Simulation summary

With vdW-DF2, we obtain for tetragonal Pd₅NiV₂ [#139] an E_f of -0.14 eV/atom.

With HSE06, we obtain for monoclinic InB₃As₂Sb₂ [#5] an E_f of 0.26 eV/atom.